Calculated properties

At the r²SCAN level, Ag5Pb3Zn8In(AsO4)12 (space group C2) shows a mass density of 5.77 g/cc, a formation energy ΔEcp relative to the most competing phases of 23 meV atom⁻¹ and a cohesive energy (E_coh) of 3.99 eV per atom. At the r2SCAN+rVV10 level, CsAsS3 (space group P21) shows a mass density of 3.40 g/cc, a formation energy ΔEcp relative to the most competing phases of -10 meV atom⁻¹ and a cohesive energy (E_coh) of 3.27 eV per atom. According to r²SCAN, YCu6Ga6 (space group Immm) has a mass density of 7.93 g/cc, a formation energy ΔEcp relative to the most competing phases of -23 meV atom⁻¹, a cohesive energy (E_coh) of 3.73 eV per atom and an electronic density of states at the Fermi level N(EF) of 0.22 per eV per atom. According to r²SCAN, Cu3PSe3S (space group Cm) has a mass density of 5.20 g/cc, a formation energy ΔEcp relative to the most competing phases of 11 meV atom⁻¹ and a cohesive energy (E_coh) of 3.44 eV per atom. According to r²SCAN, Cr2Mn7Si2B9 (space group Cmcm) has a mass density of 6.05 g/cc, a formation energy ΔEcp relative to the most competing phases of 45 meV atom⁻¹, a cohesive energy (E_coh) of 5.11 eV per atom and an electronic density of states at the Fermi level N(EF) of 0.32 per eV per atom. At the r2SCAN+rVV10 level, Mo3Ga2Ge4 (space group Fdd2) shows a mass density of 8.85 g/cc, a cohesive energy (E_coh) of 4.61 eV per atom and an electronic density of states at the Fermi level N(EF) of 0.538 per eV per atom. According to r²SCAN, KAcO2 (space group R-3m) has a mass density of 6.14 g/cc, a formation energy ΔEcp relative to the most competing phases of -88 meV atom⁻¹ and a cohesive energy (E_coh) of 5.29 eV per atom. At the r2SCAN+rVV10 level, LaCdPSe (space group P-3m1) shows a mass density of 5.42 g/cc and a cohesive energy (E_coh) of 4.26 eV per atom. According to r2SCAN+rVV10, Ta35AgTe5Se5 (space group I4) has a mass density of 13.32 g/cc, a formation energy ΔEcp relative to the most competing phases of 49 meV atom⁻¹, a cohesive energy (E_coh) of 7.20 eV per atom and an electronic density of states at the Fermi level N(EF) of 0.64 per eV per atom. According to r2SCAN+rVV10, Ca2Hg5In (space group Pmmn) has a mass density of 10.33 g/cc, a formation energy ΔEcp relative to the most competing phases of 13 meV atom⁻¹, a cohesive energy (E_coh) of 1.79 eV per atom and an electronic density of states at the Fermi level N(EF) of 0.40 per eV per atom. At the r²SCAN level, CaRu2B2 (space group Fddd) shows a mass density of 6.06 g/cc, a formation energy ΔEcp relative to the most competing phases of 17 meV atom⁻¹, a cohesive energy (E_coh) of 5.80 eV per atom and an electronic density of states at the Fermi level N(EF) of 0.51 per eV per atom. At the r²SCAN level, BiBO3 (bismuth orthoborate) (space group R-3) shows a mass density of 4.76 g/cc, a formation energy ΔEcp relative to the most competing phases of 151 meV atom⁻¹ and a cohesive energy (E_coh) of 5.23 eV per atom. At the r²SCAN level, LiCaCd(BF4)F4 (space group I-4m2) shows a mass density of 3.42 g/cc, a formation energy ΔEcp relative to the most competing phases of 70 meV atom⁻¹ and a cohesive energy (E_coh) of 4.67 eV per atom. At the r2SCANh level, SmTiO2N (space group Pmc21) shows a mass density of 6.93 g/cc. According to r²SCAN, Ag2SnF8 (space group C2/m) has a mass density of 5.24 g/cc, a formation energy ΔEcp relative to the most competing phases of 33 meV atom⁻¹ and a cohesive energy (E_coh) of 3.36 eV per atom. According to r²SCAN, Zn2Al (space group I4/mmm) has a mass density of 5.85 g/cc, a formation energy ΔEcp relative to the most competing phases of 26 meV atom⁻¹, a cohesive energy (E_coh) of 2.15 eV per atom and an electronic density of states at the Fermi level N(EF) of 0.27 per eV per atom. At the r²SCAN level, Ga2Ge2O7 (space group P2/m) shows a mass density of 5.92 g/cc. According to PBEsol, LaScGe3 (space group P63/mmc) has a mass density of 6.20 g/cc, a formation energy ΔEcp relative to the most competing phases of 45 meV atom⁻¹ and an electronic density of states at the Fermi level N(EF) of 0.68 per eV per atom. At the r2SCAN+rVV10 level, CsSc13Ti6S32 (space group P2/m) shows a mass density of 2.62 g/cc, a formation energy ΔEcp relative to the most competing phases of 47 meV atom⁻¹ and a cohesive energy (E_coh) of 5.45 eV per atom. At the r2SCAN+U level, PbCu6MnW8O32 (space group P1) shows a mass density of 7.93 g/cc and a formation energy ΔEcp relative to the most competing phases of 31 meV atom⁻¹. According to r²SCAN, Fe4GeSiB2 (space group I4/mcm) has a mass density of 7.13 g/cc, a cohesive energy (E_coh) of 5.01 eV per atom and an electronic density of states at the Fermi level N(EF) of 0.264 per eV per atom. At the r²SCAN level, RhTc2O6 (space group P42/mnm) shows a mass density of 6.75 g/cc, a formation energy ΔEcp relative to the most competing phases of -7 meV atom⁻¹ and a cohesive energy (E_coh) of 5.35 eV per atom. At the r²SCAN level, RbY3(CN2)5 (space group Pnna) shows a mass density of 2.95 g/cc, a formation energy ΔEcp relative to the most competing phases of 16 meV atom⁻¹ and a cohesive energy (E_coh) of 6.11 eV per atom. According to r²SCAN, Cu3InGa7AlAs6S6 (space group Pmm2) has a mass density of 4.82 g/cc, a formation energy ΔEcp relative to the most competing phases of 30 meV atom⁻¹ and a cohesive energy (E_coh) of 3.60 eV per atom.